DFT results

HSE06+D3 gives indium monoselenide (I4/mmm) a magnetic moment per atom of 0.0 μB/atom.
r2SCAN predicts that M-type erbium tantalate (remark: 4f moments left out) has a magnetic moment per atom of 0.0 μB/atom.
HSE06 predicts that Cu₃SSe₃Ta (R3m) has a magnetic moment per atom of 0.0 μB/atom.
r2SCAN+rVV10 gives InS₃Sc (I4₁/amd) a magnetic moment per atom of 0.0 μB/atom.